First-principles data

[harmonic transition-state theory on r2SCAN+rVV10//rev-vdW-DF2] the reaction cyclo[CCHCH(O)CHCHCH]* + O* → cyclo[CCCH(O)CHCHCH]* + OH* on Mo(110) (remark: the same calculation in rev-vdW-DF2 missed its lab check on barriers): log10 of the forward reaction rate per site in s⁻¹ at unit coverages and 200 °C = -6.9, log10 of the forward reaction rate per site in s⁻¹ at unit coverages and 300 °C = -3.4, log10 of the forward reaction rate per site in s⁻¹ at unit coverages and 400 °C = -1.0, log₁₀(k_−1/s⁻¹), reverse step, per site with θ = 1 for each reacting adsorbate, T = 300 °C = 5.1
[harmonic transition-state theory on RPBE//rev-vdW-DF2] c-[C(C(C)(CH))CHCHC(CH2)CHCH]* → c-[C(C(C)2)CHCHC(CH2)CHCH]* + H* on Ru(0001): log10 of the rate constant of the forward reaction in s⁻¹ at 200 °C = 8.9, log10 of the rate constant of the forward reaction in s⁻¹ at 300 °C = 9.7, log10 of the rate constant of the forward reaction in s⁻¹ at 400 °C = 10.2, log₁₀(k_−1/s⁻¹), reverse step, per site with θ = 1 for each reacting adsorbate, T = 300 °C = 8.2